4H-carborundum [P6_3mc], defect pair of a substitutional N impurity at the C site and a substitutional O impurity at the C site, on the hexagonal site of C and the hexagonal site of C, net spin 0 μB at charge +3 and 1 μB at charge +2 by hybrid DFT (HSE06) (remark: the pair isn't bound at some charges) => ε(3+/2+) − E_v 1.66 eV, E_c − ε(3+/2+) 1.48 eV